Computed values

Compound, Symmetry, Case, Method, Remark, Result
"bare Mo(110) versus AlN(0001), with NH2 on three in four of the top Al atoms and NH3 on the rest", -, "initial uptake of MoO2Cl2 after the inhibitor (dimethylamino)trimethylsilane (100 Pa; a layer with a one-molecule gap in each cell wherever it stays), precursor at 10 Pa", transition-state theory on rev-vdW-DF2//r²SCAN+rVV10 (no better than guessing on published processes), "this method missed its lab check on sticking probabilities; first steps on ideal surfaces, not a film's selectivity; the limits are for a further step that takes 1 s or no time; this approach missed its lab check on selectivity; uptake on AlN is rough; uptake on Mo(110) may be too high", "lower limit of log10 r_uptake(Mo(110)) − log10 r_uptake(AlN) at 250 °C 3.9; lower limit of log10 r_uptake(Mo(110)) − log10 r_uptake(AlN) at 400 °C 4.4; lower limit of log10 r_uptake(Mo(110)) − log10 r_uptake(AlN) at 550 °C 4.6; log10(uptake rate on Mo(110) / uptake rate on AlN) at 250 °C, upper limit 7.1; log10(uptake rate on Mo(110) / uptake rate on AlN) at 400 °C, upper limit 6.8; log10(uptake rate on Mo(110) / uptake rate on AlN) at 550 °C, upper limit 6.6"
reaction of Si(OH)3-N(SiH3)2 (SiN cluster model) with liquid water to break the Si-N bond, -, "3 additional explicit water molecules, pure water, associative mechanism", LC-ωPBE-D3(BJ)/SMD//B3LYP-D4, this method missed its lab check, "ΔG(separated reactants → reactant complex) at 25 °C 9.8 kJ mol⁻¹; free-energy difference at 25 °C (first intermediate, an adduct, minus separated reactants) 98.0 kJ mol⁻¹; ΔG(separated reactants → TS2) at 25 °C (H transfer) 97.5 kJ mol⁻¹; G_rel of intermediate 2 (adduct, 25 °C, reference: reactants at infinite separation) 49.7 kJ mol⁻¹; ΔG(separated reactants → Si-N cleavage TS3) at 25 °C 52.2 kJ mol⁻¹; relative free energy of the product complex (PC) at 25 °C, with the sum of the isolated reactants set to zero -7.6 kJ mol⁻¹"
gaseous CuCp(OH2)⁺, -, "doublet, rearranged, cation of: aqua(cyclopentadienyl)copper", ωB97X-D3(BJ), -, zero-point energy EZP 2.890 eV
reactant complex (RC) of the protolysis AlH(CH3)2(g) + H2O2(g) → Al(CH3)2(OOH)(g) + H2(g), -, in the singlet electronic state, r²SCAN-D4//ωB97X-D3(BJ), not checked against measurements, enthalpy at 298 K with respect to the infinitely separated reactants -80.6 kJ mol⁻¹
zinc-blende GaAs, F-43m, "interstitial Mo, with the pure elements as reservoirs", rev-vdW-DF2 with HSE06 band edges, a lower state may be missing; not checked against measurements, formation energy (EF = Eg/2) 3.73 eV; preferred defect charge q with the electron chemical potential at mid-gap 1 e
bare Pnma-NiSi(010) (shortest cell edge along b), -, "Cl atom (in AlCl2; bonded to Al, and to Ni of the surface) of reacted AlMeCl2 (split into AlCl2 (on Ni and Si) and CH3 (on Si)), at a coverage of 0.89/nm²", r²SCAN ΔSCF on r²SCAN+rVV10 geometries, "its lab check passed, but had no case like this; the thin slab distorts; the surface is metastable, as it has a lower form; other products may be lower", binding energy Eb of the chlorine 2p3/2 level with respect to the Fermi energy after calibration to one experimental line 198.54 eV
CN(ads) → C(ads) + N(ads) on Co(0001), -, -, r²SCAN+rVV10//rev-vdW-DF2, not checked against measurements, ΔE_rxn (species adsorbed separately) 1.23 eV
Ni_6 cluster on the clean Ta-terminated θ-TaN(0001) surface, -, before reaction with the surface, DFT (PBEsol), the same calculation in r2SCAN+rVV10 missed its lab check, energy of the heaped or upright form less the flat-lying form 2.07 eV